compound, space group, case, method, remark, CBM effective mass [m_0]
AgZn2BO4, I-42m, -, HLE17, -, 0.35
monoclinic Mg5SrS6, C2/m, -, hybrid DFT (HSE06), -, 0.44
monoclinic As3PSe6, Cm, -, rev-vdW-DF2, doubtful, 0.11
tetragonal ReNaKRbO4, I-4, -, DFT (LDA), -, 1.57
rhombohedral LaCaAsSe, R3m, -, BEEF-vdW, -, 0.38
monoclinic GaCrSe3, P21/m, "atomically thin sheet, 1L", DFT (r2SCAN), doubtful, 1.07
monoclinic Bi4SrBaO12, C2/m, -, DFT (r2SCAN), -, 0.44
MgZnCd3STe4, Cc, -, DFT (r2SCAN), -, 0.13
BaGaBi, P3m1, -, DFT-PBEsol, doubtful: the gap is so narrow that the bands may be inverted, 0.31
hexagonal MoTe2, P-6m2, "atomically thin sheet, 4 ML", r²SCAN+rVV10, doubtful, 0.53
rhombohedral SnPb3MgS5, R3m, -, BLYP, -, 0.28
Pb3SnTeSSe2, C2/m, -, DFT (r2SCAN), -, 0.15
monoclinic Pt4ZrS5Se5, Cm, -, r²SCAN+D3(BJ)-ATM, -, 0.49
monoclinic GaInAg2GeO6, C2, -, DFT-PBEsol, -, 0.39
SnPt2O6, C2/m, -, r²SCAN+D3(BJ), doubtful, 0.98
orthorhombic SiSe, Cmc21, "atomically thin sheet, 2 ML", r²SCAN+D3(BJ), -, 0.32